HSE06-D3(BJ)//r2SCAN+rVV10 predicts that the etch step (*Si)SiH3 + HF(g) + H2O(g) → *SiH + H2O(g) + SiH3F(g) (HF breaking the last Si-Si back bond, with H2O as the proton's relay) on hydrogen-terminated silicon (111) with one Si-H bond per top-layer atom (1.15 nm² cell) (remark: not checked against measurements) has a total binding energy of the two coadsorbed reactants relative to the free molecules and surface (negative if bound) of -0.66 eV, a ΔE_rxn with reactants and products at infinite separation of -0.69 eV, a reaction energy from separated reactants to adsorbed products of -1.15 eV and an energy required to desorb both gaseous products of 0.46 eV.
HSE06 (partly with r2SCAN force constants) + T-matrix and Boltzmann transport gives a tantalum dopant on a carbon site (TaC) in 3C-SiC (charge +1, Ta relaxed off the site, no free-carrier scattering, 1e20 defects/cm³) (remark: the same calculation in r2SCAN missed its lab check on dopants that give free carriers; from a small supercell, whose images affect the defect strongly) an average defect scattering rate of 2 THz phonons from mass contrast alone of 3.8 ns⁻¹, an average defect scattering rate of 3 THz phonons from mass contrast alone of 47 ns⁻¹, an average defect scattering rate of 4 THz phonons from mass contrast alone of 670 ns⁻¹, an average defect scattering rate of 6 THz phonons from mass contrast alone of 150 ns⁻¹, an average defect scattering rate of 8 THz phonons from mass contrast alone of 68 ns⁻¹ and an average defect scattering rate of 12 THz phonons from mass contrast alone of 78 ns⁻¹.
HSE06 on r2SCAN geometries predicts that 4H-SiC (P63mc) with Te on 2.78% of the C sites (1.3×10²¹ cm⁻³) (periodic array of neutral dopants, site beside 4 Si (hexagonal), at the undoped r2SCAN lattice, site symmetry m, no spin-orbit coupling) (remark: not checked against measurements; another form is close in energy, and other methods may prefer it; the valence band edge is ill-defined) has a calculated mean energy of the second-lowest impurity band in the gap (above the valence band edge) of 2.13 eV, a calculated bottom of the second-lowest impurity band in the gap (above the valence band edge) of 1.90 eV, a calculated top of the second-lowest impurity band in the gap (above the valence band edge) of 2.33 eV, a filling of the second-lowest impurity band in the gap of 100 %, a share on Te of the second-lowest impurity band in the gap of 6 % and a share on Te's neighbors of the second-lowest impurity band in the gap of 24 %.
harmonic transition-state theory on rev-vdW-DF2 gives the reaction CH3CH(CH)NC(CH3)O* + O* → CH3CH(C)NC(CH3)O* + OH* on Co(0001) (remark: this method missed its lab check on barriers) a log10 of the forward rate constant in site⁻¹ s⁻¹ at 200 °C and unit coverages of 1.3, a log10 of the forward rate constant in site⁻¹ s⁻¹ at 300 °C and unit coverages of 3.4, a log10 of the forward rate constant in site⁻¹ s⁻¹ at 400 °C and unit coverages of 4.9 and a base-10 logarithm of the per-site reverse rate constant in s⁻¹ at 300 °C and unit coverages of 4.7.
ωB97M-V//ωB97X-D3(BJ) predicts that electron-impact dissociative attachment of RhHCl gas forming RhCl and H⁻ (remark: not checked against measurements) has a thermochemical onset at 0 K of 1.70 eV.
harmonic transition-state theory on RPBE//rev-vdW-DF2 predicts that the reaction Ir(MeCp)(chd)* → Ir(cyclo[C(CH2)CHCHCHCH])(chd)* + H* on Ir(111) (chd: 1,3-cyclohexadiene) (remark: the reactant is unbound in this method, so this means little) has a log10 of the forward rate coefficient in s⁻¹ at 200 °C of 8.0, a log10 of the forward rate coefficient in s⁻¹ at 300 °C of 9.0 and a log10 of the forward rate coefficient in s⁻¹ at 400 °C of 9.7.
PBE0-D3(BJ) on r2SCAN+rVV10 geometries gives the reaction Si-H + HF → Si-F + H2 of one molecule with one Si-H bond in amorphous SiCN:H dielectric whose H atomic fraction is 39% (represented by Si₃₆N₂₂C₂₈H₅₄) (mean over 3 typical bonds) (remark: the same calculation in r2SCAN+rVV10 missed its lab check on reaction energies; the glass is a bond-switching model) an E(reacted glass) + E(gas-phase by-product) − E(pristine glass) − E(gas-phase reactant) of -1.32 eV.
rev-vdW-DF2//r2SCAN+rVV10 gives the reaction In(CH3)2* → InCH3* + CH3* (decomposition of an adsorbed fragment; the group's CH3 moves to a surface Ga atom that is three or more bonds from its site, and its In atom bonds to a surface N atom that is two bonds from its site) at two bonded surface atoms (Ga-H and N-In(CH3)2) on otherwise uncovered (10-10) surface of GaN (1.32 nm² cell) (remark: not checked against measurements; the surface rearranged as it relaxed) an energy of the products relative to the reactants of -0.27 eV and a ΔE_r (product at best site found) of -0.85 eV.
harmonic transition-state theory on optB88-vdW//rev-vdW-DF2 gives the reaction Al(CH3)2Cl* → Al(CH3)2* + Cl* on Al-terminated θ-CuAl2(001) precovered with 10.9 N per nm² (1.46 nm² cell) (remark: the same calculation in rev-vdW-DF2 missed its lab check on clean surfaces' barriers; the surface itself rearranges; may include a further rebuilding of the surface; any barrier to entering the layer is left out) a log₁₀ of the reaction probability per gas-surface collision at 300 °C, without blocking by the layer of 0.0.
HSE06 predicts that the carbon interstitial (Cᵢ) in β-Ga₂O₃ (charge +3, spin 1/2, about Cs symmetry, nucleus: O with 1 C at 1.37 Å and 2 Ga at 1.97 to 2.15 Å, 1.37 Å from the atom with the most spin, mean of 2 alike) (remark: this charge is never the stable one) has an isotropic part of the ¹⁷O hyperfine tensor of -29.8 MHz, a ¹⁷O dipolar hyperfine coupling T (A∥ = a_iso + 2T) of -18.1 MHz, a spin-up minus spin-down electron count in the atom's Voronoi cell of 0.096 electrons, a s-projected spin magnetization within the atom's PAW sphere of 0.004 electrons and a p-projected spin magnetization within the atom's PAW sphere of 0.069 electrons.
B2GP-PLYP-D3(BJ)//ωB97X-D3(BJ) gives electron-impact dissociative attachment of TaO(NH₂)₃ gas forming Ta(NH₂)₃ and O⁻ (remark: not checked against measurements) a thermochemical onset at 0 K of 7.15 eV.
transition-state theory on rev-vdW-DF2//r2SCAN+rVV10 (no better than guessing on published processes) gives the initial uptake of tricarbonyl(trimethylenemethane)ruthenium after the inhibitor 3-hexyne (100 Pa; a full layer wherever it stays) on bare Ru(0001) versus amorphous HfO2 with 6.7 OH per nm² (precursor at 10 Pa) (remark: this method missed its lab check on sticking probabilities; first steps on ideal surfaces, not a film's selectivity; one patch of a glass that a learned potential made; the limits are for a further step that takes 1 s or no time; this approach missed its lab check on selectivity; uptake on Ru(0001) is rough) a lower limit of log10 of the uptake-rate ratio Ru(0001)/HfO₂ at 150 °C of -12.3, a lower limit of log10 of the uptake-rate ratio Ru(0001)/HfO₂ at 250 °C of -9.9, a lower limit of log10 of the uptake-rate ratio Ru(0001)/HfO₂ at 350 °C of -8.2, an upper bound on log10 of the uptake-rate ratio, Ru(0001) to HfO₂, at 150 °C of -9.9, an upper bound on log10 of the uptake-rate ratio, Ru(0001) to HfO₂, at 250 °C of -7.5 and an upper bound on log10 of the uptake-rate ratio, Ru(0001) to HfO₂, at 350 °C of -6.4.